PBEsol ΔSCF on r2SCAN+rVV10 geometries run on pristine GaN(10-10), As atom (bonded to 3 H, and to Ga of the surface) of intact adsorbed AsH3, adsorbed at a surface density of 1.01 × 10¹⁴ per cm² (remark: not checked against measurements) finished: As 3d5/2 XPS peak shift in binding energy, referenced to As with 3 bonded H neighbours in AsH₃ vapour = -0.48 eV
HSE06 ΔSCF on r2SCAN+rVV10 geometries run on pristine GaAs(110), surface As atom (bonded to 3 Ga, and to Zr of the adsorbate; 0.2 Å below the adsorbate-free surface's top heavy atom) beside intact adsorbed Zr(NMe2)4, adsorbed at a surface density of 0.74 × 10¹⁴ per cm² (remark: its lab check passed, but had no case like this) finished: As 3d5/2 core-level shift with respect to the substrate line = -0.39 eV
HSE06 ΔSCF on r2SCAN+rVV10 geometries run on pristine InAs(110), surface As atom (bonded to H and 3 In; 0.4 Å below the adsorbate-free surface's top heavy atom) beside the adsorbed product of the step H2 → H* + H* (H2 dissociates at a bond to H), adsorbed at a surface density of 0.64 × 10¹⁴ per cm² (remark: its lab check passed, but had no case like this; the product may have lower forms) finished: As 3d5/2 core-level shift with respect to the substrate line = 0.65 eV